We ran PET-MAD-S 1.6 (machine-learned potential) on rhenium (space group P6$_3$/mmc, #194) (under uniaxial strain of +2% in the [0001] direction) and found that its wavenumber of the lowest-lying optical phonon at the Brillouin zone centre (negative if imaginary) is 77.17 cm⁻¹.
When scandium aluminate (space group R32, #155) is calculated with SevenNet-l3i5 (machine-learned potential), the wavenumber of the lowest-lying optical phonon at the Brillouin zone centre (negative if imaginary) is 197.0 cm⁻¹.
We ran DFT (PBEsol) on BiNbO4 (space group Cmmm) and found that its wavenumber of the lowest-lying optical phonon at the Brillouin zone centre (negative if imaginary) is -172.2 cm⁻¹, its mean electronic dielectric constant ε$_∞$ is 7.918 and its directionally averaged long-wavelength refractive index is 2.814.
We ran SevenNet-l3i5+D3(BJ) (machine-learned potential) on SnSi$_4$C$_5$ (space group R3m, #160) and found that its wavenumber of the lowest-lying optical phonon at the Brillouin zone centre (negative if imaginary) is 97.39 cm⁻¹.
We ran DFT (r2SCAN) on ZnSnO3 (space group R3c) and found that its wavenumber of the lowest-lying optical phonon at the Brillouin zone centre (negative if imaginary) is 109.9 cm⁻¹, its mean electronic dielectric constant ε$_∞$ is 4.325 and its directionally averaged long-wavelength refractive index is 2.080.
When WC-type molybdenum phosphide ((0001)-plane biaxial strain: -1.5%) is calculated with DFT (PBE), the wavenumber of the lowest-lying optical phonon at the Brillouin zone centre (negative if imaginary) is 405.1 cm⁻¹.
We ran PBE+D3(BJ) on ZrPCl (space group P3m1, #156) ((0001)-plane biaxial strain: +0.8%) and found that its wavenumber of the lowest-lying optical phonon at the Brillouin zone centre (negative if imaginary) is 131.4 cm⁻¹, its mean electronic dielectric constant ε$_∞$ is 9.746 and its directionally averaged long-wavelength refractive index is 3.122.
We ran DFT (r2SCAN) on HfMoN$_2$ (space group P$\bar{6}$m2, #187) (+2% biaxial strain in (0001), no Poisson relaxation) and found that its wavenumber of the lowest-lying optical phonon at the Brillouin zone centre (negative if imaginary) is 78.41 cm⁻¹.
When AlB2-type HfB2 (space group P6/mmm) is calculated with DFT (PBE), the wavenumber of the lowest-lying optical phonon at the Brillouin zone centre (negative if imaginary) is 436.9 cm⁻¹.
When hcp copper is calculated with EAM (force field), the wavenumber of the lowest-lying optical phonon at the Brillouin zone centre (negative if imaginary) is 88.67 cm⁻¹.
When GaAlPSb (space group R3m, #160) is calculated with PET-OMat-S (machine-learned potential), the wavenumber of the lowest-lying optical phonon at the Brillouin zone centre (negative if imaginary) is 66.23 cm⁻¹.
When WMoS$_2$Se$_2$ (space group Cm, #8) (+1.2% [010]/[001] shear strain) is calculated with PBE+D3(BJ), the wavenumber of the lowest-lying optical phonon at the Brillouin zone centre (negative if imaginary) is 117.4 cm⁻¹, the mean electronic dielectric constant ε$_∞$ is 13.32 and the directionally averaged long-wavelength refractive index is 3.650.
We ran WC on a sheet of tantalum disulfide and found that its wavenumber of the lowest-lying optical phonon at the Brillouin zone centre (negative if imaginary) is 211.5 cm⁻¹.
We ran PET-OMat-S (machine-learned potential) on ZrPd$_6$Ge$_3$Si$_3$ (space group P$\bar{6}$m2, #187) and found that its wavenumber of the lowest-lying optical phonon at the Brillouin zone centre (negative if imaginary) is -102.9 cm⁻¹.
We ran rigid-ion Morse (force field) on SnSi$_3$O$_8$ (space group P$\bar{4}$m2, #115) and found that its wavenumber of the lowest-lying optical phonon at the Brillouin zone centre (negative if imaginary) is -58.71 cm⁻¹.
We ran PET-OMat-S (machine-learned potential) on Ti$_2$NbCN$_2$ (space group I4mm, #107) and found that its wavenumber of the lowest-lying optical phonon at the Brillouin zone centre (negative if imaginary) is 172.6 cm⁻¹.